compound, symmetry, functional, remark, energy of formation [eV per atom]
CdMg3O4, P3m1, GGA-PBE, -, -2.2
YLuO3, R-3c, vdW-DF2, doubtful: it includes the strain energy of another functional's geometry, -3.7